{"formula": "SrTiIr", "sg": "P4/nmm", "case": "Mo replacing Ti (Mo_Ti), 1 out of 8", "xc": "DFT-HSE06", "average DOS within approximately ±0.4 eV of the Fermi level [states/eV per atom]": 0.690}
{"formula": "Ca₂Ir₄CuGe₃", "sg": "C222", "case": "Al replacing Ge (Al_Ge) (4-fold site), 1 out of 9", "xc": "DFT-r2SCAN", "average DOS within approximately ±0.4 eV of the Fermi level [states/eV per atom]": 0.358}
{"formula": "Ti₇CN₆", "sg": "C2/m", "case": "neutral Ti vacancy (V_Ti) (site 4 of 4), 42-atom supercell", "xc": "DFT-PBEsol", "average DOS within approximately ±0.4 eV of the Fermi level [states/eV per atom]": 0.331}
{"formula": "BaAu₃Ge", "sg": "C2/m", "xc": "HISS", "average DOS within approximately ±0.4 eV of the Fermi level [states/eV per atom]": 0.343}
{"formula": "Mo₃ReS₄Se₄", "sg": "Imm2", "case": "neutral Re interstitial (Reᵢ), 24-atom supercell", "xc": "v2-sregTM", "remark": "doubtful: the cells may differ in a second way, such as a distortion that only some of them made, so their differences needn't come from the stated change", "average DOS within approximately ±0.4 eV of the Fermi level [states/eV per atom]": 0.191}
{"formula": "ZrTiVN₃", "sg": "P3m1", "case": "Hf replacing Zr (Hf_Zr), 1 out of 4", "xc": "DFT-r2SCAN", "remark": "doubtful: the cells may differ in a second way, such as a distortion that only some of them made, so their differences needn't come from the stated change", "average DOS within approximately ±0.4 eV of the Fermi level [states/eV per atom]": 0.490}
{"formula": "HfPo", "sg": "P6₃/mmc", "case": "(112̄0) surface, 5.6-Å-thick slab", "xc": "DFT-r2SCAN", "average DOS within approximately ±0.4 eV of the Fermi level [states/eV per atom]": 0.639}
{"formula": "CsHg", "sg": "P1̄", "case": "Al replacing Hg (Al_Hg) (7-fold site), 1 out of 16", "xc": "DFT-r2SCAN", "average DOS within approximately ±0.4 eV of the Fermi level [states/eV per atom]": 0.696}
{"formula": "TiPt₄Ni₃Si₈", "sg": "Pm", "case": "neutral Ni-on-Pt antisite defect (Ni_Pt) (site 2 of 4), 32-atom supercell", "xc": "optB88-vdW", "average DOS within approximately ±0.4 eV of the Fermi level [states/eV per atom]": 0.429}
{"formula": "D019 WIr3", "sg": "P63/mmc", "case": "Cu substituting for W, 1 in 6", "xc": "SG4", "average DOS within approximately ±0.4 eV of the Fermi level [states/eV per atom]": 0.583}
{"formula": "Y₄SnN₂S", "sg": "P6̄m2", "case": "Te replacing S (Te_S), 1 out of 4", "xc": "HISS", "average DOS within approximately ±0.4 eV of the Fermi level [states/eV per atom]": 0.283}
{"formula": "Mg₂RuAl", "sg": "Cmcm", "xc": "DFT-r2SCAN", "average DOS within approximately ±0.4 eV of the Fermi level [states/eV per atom]": 0.502}